Simulation summary

DFT-r2SCAN gives CsRb3OBr2 (space group #71) a heat of formation of -1.7 eV/atom. DFT-HSE06 gives a neutral Te vacancy (site 1 of 3) in ordered CdSe0.625Te0.375 (space group #156) (48-atom cell, from the pure elements) a formation enthalpy of 2.7 eV. DFT-HSE06 predicts that a (110) slab of MoRu3Si2 (about 8 Å thick (on the ordered crystal's own axes), with Ni for the outermost Ru) has a D(E) averaged from about 0.2 eV below to about 0.2 eV above E_F of 0.245 states/eV per atom. DFT-PBEsol predicts that CaLu2O4 (space group Cmcm) has a theoretical E_gap of 2.9 eV.